amorphous indium gallium oxide with an atomic In:Ga ratio of 1:1, O atom (neighbours In at 2.01 Å (which has 5 O), In at 2.04 Å (5 O), In at 2.22 Å (6 O)), undefected host, quenched structure no. 7, broadening width 1 eV, energies corrected to reproduce the experimental peak in ZnO
functional: LAK with a full core hole on r2SCAN geometries
remark: not checked against measurements; a learned potential made the glass
peak cross-section of the O K-edge absorption (1st of 3 peaks): 0.78 Mb
peak cross-section of the O K-edge absorption (2nd of 3 peaks): 0.68 Mb
peak cross-section of the O K-edge absorption (3rd of 3 peaks): 0.45 Mb

amorphous phase of InGaZnO4 (270 K/ps quench), O atom (neighbours Ga at 1.99 Å (which has 5 O), In at 2.06 Å (4 O), In at 2.07 Å (5 O); 3.16 Å from the defect) at an O vacancy (charge 0; the missing O was bonded to 2 In, 1 Ga and 1 Zn; nearest metals Zn at 1.8 Å, In at 1.9 Å, In at 2.7 Å, Ga at 3.3 Å and Ga at 3.5 Å), 1 eV line broadening, absolute energy scale set by the measured peak of ZnO
functional: LAK with a full core hole on r2SCAN geometries
remark: not checked against measurements; a learned potential made the glass; includes a lasting rearrangement of the glass
peak cross-section of the O K-edge absorption (1st of 3 peaks): 0.95 Mb
peak cross-section of the O K-edge absorption (2nd of 3 peaks): 0.71 Mb
peak cross-section of the O K-edge absorption (3rd of 3 peaks): 0.58 Mb

amorphous In-Ga-Zn oxide (In:Ga:Zn = 3:2:1), mean spectrum of 8 random O atoms, defect-free, quenched sample 2, 1 eV broadening, energy scale calibrated to ZnO's measured peak
functional: r2SCAN with a full core hole
remark: not checked against measurements; a learned potential made the glass
peak cross-section of the O K-edge absorption (1st of 2 peaks): 0.90 Mb
peak cross-section of the O K-edge absorption (2nd of 2 peaks): 0.77 Mb

amorphous In-Ga oxide (In:Ga = 2:1), O atom (neighbours Ga at 1.89 Å (which has 4 O), Ga at 1.89 Å (4 O), In at 2.27 Å (5 O), In at 2.47 Å (6 O)), defect-free, quenched sample 1, 1 eV broadening, energy scale calibrated to ZnO's measured peak
functional: LAK with a full core hole on r2SCAN geometries
remark: not checked against measurements; a learned potential made the glass
peak cross-section of the O K-edge absorption (1st of 4 peaks): 1.33 Mb
peak cross-section of the O K-edge absorption (2nd of 4 peaks): 1.16 Mb
peak cross-section of the O K-edge absorption (3rd of 4 peaks): 0.67 Mb
peak cross-section of the O K-edge absorption (4th of 4 peaks): 0.30 Mb

amorphous In-Ga-Zn oxide (In:Ga:Zn = 2:2:1), O atom (of a hydroxyl; neighbours Zn at 2.09 Å (which has 4 O), In at 2.16 Å (6 O), Zn at 2.18 Å (6 O); H at 0.977 Å; 0.98 Å from the defect) at interstitial H (charge +1; as a hydroxyl; nearest metals Zn at 2.4 Å, Zn at 2.6 Å, In at 2.7 Å, In at 2.7 Å and In at 2.8 Å), 1 eV broadening, energy scale calibrated to ZnO's measured peak
functional: r2SCAN with half a core hole
remark: not checked against measurements; a learned potential made the glass
peak cross-section of the O K-edge absorption (1st of 4 peaks): 0.99 Mb
peak cross-section of the O K-edge absorption (2nd of 4 peaks): 1.17 Mb
peak cross-section of the O K-edge absorption (3rd of 4 peaks): 1.05 Mb
peak cross-section of the O K-edge absorption (4th of 4 peaks): 0.50 Mb

amorphous indium gallium zinc oxide with an atomic ratio of In:Ga:Zn = 1:1:2, O atom (neighbours Ga at 1.84 Å (which has 4 O), Ga at 1.85 Å (4 O), Zn at 2.01 Å (4 O)), undefected host, quenched structure no. 7, broadening width 1 eV, energies corrected to reproduce the experimental peak in ZnO
functional: LAK with a full core hole on r2SCAN geometries
remark: not checked against measurements; a learned potential made the glass
peak cross-section of the O K-edge absorption (1st of 4 peaks): 1.10 Mb
peak cross-section of the O K-edge absorption (2nd of 4 peaks): 0.96 Mb
peak cross-section of the O K-edge absorption (3rd of 4 peaks): 0.41 Mb
peak cross-section of the O K-edge absorption (4th of 4 peaks): 0.41 Mb

amorphous indium gallium zinc oxide with an atomic ratio of In:Ga:Zn = 1:4:1, O atom (neighbours Ga at 1.81 Å (which has 4 O), Ga at 1.82 Å (4 O), Zn at 2.03 Å (5 O)), undefected host, quenched structure no. 3, broadening width 1 eV, energies corrected to reproduce the experimental peak in ZnO
functional: r2SCAN with half a core hole
remark: not checked against measurements; a learned potential made the glass
peak cross-section of the O K-edge absorption (1st of 2 peaks): 1.36 Mb
peak cross-section of the O K-edge absorption (2nd of 2 peaks): 0.84 Mb

amorphous gallium zinc oxide with an atomic Ga:Zn ratio of 1:1, O atom (neighbours Ga at 1.88 Å (which has 5 O), Ga at 1.89 Å (4 O), Zn at 1.95 Å (5 O), Zn at 2.47 Å (5 O)), undefected host, quenched structure no. 7, broadening width 1 eV, energies corrected to reproduce the experimental peak in ZnO
functional: r2SCAN with half a core hole
remark: not checked against measurements; a learned potential made the glass
peak cross-section of the O K-edge absorption (1st of 2 peaks): 1.04 Mb
peak cross-section of the O K-edge absorption (2nd of 2 peaks): 1.02 Mb